Computed values

Formula	System	Theory	Remark	Result
clean RuAl(110)	surface Ru atom (bonded to H, 6 Al and 4 Ru; 0.1 Å above the adsorbate-free surface's top heavy atom) beside reacted SiH(NMe2)3 (split into C6H18N3Si (on Ru) and H (on Ru)), adsorbed at an areal density of 1.00/nm²	r²SCAN+rVV10	other products may be lower	Ru–H bond length 1.86 Å; d_min(Ru–Al) 2.57 Å; longest Ru–Al bond length 2.62 Å; minimum Ru–Ru bond length 2.95 Å; max. Ru-Ru bond distance 3.03 Å
isolated Cu adatom on a monolayer of Ni grown pseudomorphically on Cu(100)	-	transition-state theory on r²SCAN+rVV10 with PBEsol's prefactor	not checked against measurements; the added element's arrangement is assumed	hopping rate per path in the easiest direction at 25 °C 16 s⁻¹; hopping rate per path in the easiest direction at 100 °C 3200 s⁻¹; hopping rate per path in the easiest direction at 250 °C 1.3e+06 s⁻¹; hopping rate per path in the easiest direction at 400 °C 3.6e+07 s⁻¹